Within HSE06, Li4TiSnN4 in C2/m, monoclinic (remark: doubtful: it includes the strain energy of another functional's geometry) is found to have an energy of mixing from Li2TiN2 and Li2SnN2 in the P-3m1 structure of 59.22 meV/atom.